Computed values

## bixbyite Y$_2$O$_3$, Al–O complex (Al$_{\mathrm{Y}}$–O$_{\mathrm{i}}$), charge +2, on the Y site with 6 O at 2.25 to 2.33 Å
r2SCAN results
average partial charge from Bader analysis of 3 yttrium atoms 3.8 Å away from the defect center: 2.21 e
Y Bader charge (one atom, 3.9 Å from the defect center): 2.19 e
Y Bader charge (one atom, 4.2 Å from the defect center): 2.21 e
O Bader charge (one atom, 4.2 Å from the defect center): -1.46 e
O Bader charge (one atom, 4.3 Å from the defect center): -1.46 e